Calculated properties

With DFT (PBEsol), we obtain for a (100)-cut slab of CoSmGe (about 11 Å thick) an electron work function of 4.35 eV.

Calculations on Zn4HgSTe4 [Imm2] with DFT-LDA yield a calculated band gap of 0.58 eV.

With DFT (PBEsol), we obtain for BiIn5 [R32] an electronic density of states near the Fermi level (within about 0.2 eV) of 0.468 states/eV per atom, an elastic modulus C11 of 70.22 GPa, an elastic modulus C12 of 46.83 GPa, an elastic modulus C13 of 23.88 GPa, an elastic modulus C33 of 71.02 GPa and an elastic modulus C44 of -6.40 GPa.

Calculations on AuLaSrSTe2 [Cmcm] with r2SCAN+SOC yield a calculated smallest valence-to-conduction band gap at the same k-point of 1.018 eV.

Calculations on Ni replacing Co (site 4 of 4) in Co2Ru3Mo2 [P3m1] (8.33% Ni) with r2SCAN meta-GGA yield a lattice parameter along the a axis of 2.709 Å, a unit-cell parameter c of 29.75 Å, a mean dopant–neighbour distance over the 12 closest atoms of 2.610 Å and an atomic volume change ΔΩ/Ω0 of -0.049 %.

Calculations on Fe replacing Mo in MoW3V3 [P-1] (1 in 4) with r2SCAN meta-GGA yield a lattice parameter along the a axis of 5.108 Å, a lattice parameter b of 6.689 Å, a unit-cell parameter c of 6.694 Å, a mean dopant–neighbour distance over the 8 closest atoms of 2.638 Å and an atomic volume change ΔΩ/Ω0 of -1.249 %.

Calculations on a (100)-oriented MoSi2-type Al2Os surface (9.5 Å film) with SevenNet-0 (machine-learned potential) yield a γ_surf of 1.89 J/m^2.

Calculations on graphite (carbon) [P63/mmc] with HSE06 hybrid DFT yield a calculated HOMO-LUMO gap of 0.000 eV.

With DFT (PBEsol), we obtain for Cu2AuRh [P4/mmm] an elastic modulus C13 of 178.5 GPa, an elastic modulus C33 of 194.7 GPa, an elastic modulus C44 of 93.37 GPa, a Voigt-Reuss-Hill Poisson ratio ν_VRH of 0.375, a polycrystalline longitudinal sound velocity of 4.453 km s⁻¹ and a polycrystalline transverse sound velocity of 1.989 km s⁻¹.

Calculations on a (100)-oriented Sn2Al2Sr3 surface [Immm] (11.1 Å film) with rev-vdW-DF2 yield an electron work function of 3.63 eV.

With r2SCAN+D3(BJ), we obtain for a (110)-oriented Cu7Ag surface [P4/mmm] (9.2 Å film) (remark: doubtful: it includes the strain energy of another functional's geometry) a γ_surf of 1.97 J/m^2.

Calculations on Sc6Sb5Te [C2/m] with DFT (PBEsol) (remark: without LO-TO splitting) yield a maximum zone-center phonon frequency (no LO-TO splitting) of 236 1/cm.